Simulation summary

| formula | case | theory | remark | log10 of the reverse rate constant in s⁻¹ at 250 °C |
|---|---|---|---|---|
| amorphous HfO<sub>2</sub> with 6.7 OH per 100 Å² of surface | reaction Hf(NEtMe)4 → HfC12H32N4(H)* (in which the surface's O-H bond parts, with what it took from the surface in brackets; Hf(NEtMe)4 = tetrakis(ethylmethylamido)hafnium) at a full inhibitor layer of trimethoxy(propyl)silane (bound by Si(nPr)(OMe)3 + H* → SiC5H13O2* + CH4O; 2.5 per nm²), surface cell area 1.19 nm², p = 10 Pa | transition-state theory on ωB97M-V//r²SCAN+rVV10 | not checked against measurements; an unconfirmed saddle; one patch of a glass that a learned potential made; other bonds change too; with estimated vibrations | 2.4 |